DFT results

| Compound | Symmetry | Theory | Hydrostatic piezoelectric coefficient d_h [pC/N] | Minimum principal converse piezoelectric coefficient d with the field along the polar axis [pC/N] | Highest piezoelectric charge constant in shear [pC/N] | Maximum thickness-shear electromechanical coupling coefficient k² [%] |
|---|---|---|---|---|---|---|
| orthorhombic ordered Zr0.5Ti0.5O2 | Pca21, No. 29 | r²SCAN | 0.2 | -0.9 | 17.7 | 5.7 |
| InGaN2 | Pna21 | r²SCAN | 0.1 | -2.7 | 7.1 | 4.3 |